DFT results

Formula	Space group	Functional	Optical relative permittivity at the r²SCAN level
ZnB2S4	I-4	r²SCAN, on the structure from r²SCANh	6.11